DFT results

formula, space group, case, theory, remark, formation energy [eV]
Pt3TeS2Se3, Cm, "neutral S-on-Se antisite (site 3 of 3), 27-atom cell, from the pure elements", BEEF-vdW, doubtful: it includes the strain energy of another functional's geometry, -0.13
orthorhombic CaMnOS, No. 36, "neutral sulfur-site vacancy, 32-atom supercell, referenced to the pure elements", HSE06, not the ground state, 4.26
tetragonal Pt2PdAl, No. 127, "neutral palladium-site vacancy, 32-atom supercell, referenced to the pure elements", r2SCAN+SOC, doubtful: it includes the strain energy of another functional's geometry, 1.42
PdAu3Al, C2/m, "neutral Pd-on-Au antisite (next to 4 Al, 8 Au and 1 Pd), 30-atom cell, from the pure elements", r2SCAN+SOC, doubtful: it includes the strain energy of another functional's geometry, -0.71
orthorhombic Ru2Co3NiAl6, No. 47, "neutral nickel antisite on the ruthenium site, 24-atom supercell, referenced to the pure elements", SevenNet-0 (machine-learned potential), -, 0.16
rhombohedral La3Pd4, No. 148, "neutral palladium-site vacancy (site 1 of 3), in the palladium-rich limit, using a cell of 28 atoms", vdW-DF2, doubtful: it includes the strain energy of another functional's geometry, 1.29
BaSrMg2Si2, P4mm, "neutral Sr-on-Mg antisite, 24-atom cell, from the pure elements", r2SCAN, -, 1.05
tetragonal La2Ir3RhGe4, No. 115, "neutral lanthanum-site vacancy, 30-atom supercell, referenced to the pure elements", r2SCAN, -, 4.80
triclinic Ba8SrPt4, No. 2, "neutral barium self-interstitial, 26-atom supercell, referenced to the pure elements", optPBE-vdW, doubtful: it includes the strain energy of another functional's geometry, 0.75
hexagonal LaCu2Al3, No. 191, "neutral aluminum antisite on the copper site, 72-atom supercell, referenced to the pure elements", r2SCAN+SOC, doubtful: it includes the strain energy of another functional's geometry, 0.59
tetragonal Pt2Cu3, No. 84, "neutral platinum-site vacancy, in the copper-rich limit, using a cell of 40 atoms", r2SCAN+SOC, doubtful: it includes the strain energy of another functional's geometry, 0.98
trigonal K2CuIrH6, No. 164, "neutral copper-site vacancy, 60-atom supercell, referenced to the pure elements", HSE06, doubtful: it includes the strain energy of another functional's geometry, 1.79
cubic HInO2, No. 198, "neutral hydrogen-site vacancy, 64-atom supercell, referenced to the pure elements", HSE06, -, 2.84
tetragonal Mg2BiO4, No. 141, "neutral bismuth-site vacancy, 28-atom supercell, referenced to the pure elements", r2SCAN+SOC, doubtful: it includes the strain energy of another functional's geometry, 6.94
monoclinic MgHgZn3Te5, No. 8, "neutral magnesium antisite on the zinc site (site 2 of 3), 30-atom supercell, referenced to the pure elements", PBEsol, -, -0.86
orthorhombic Ga6PSb5, No. 25, "neutral phosphorus self-interstitial, 24-atom supercell, referenced to the pure elements", PBEsol, -, 1.53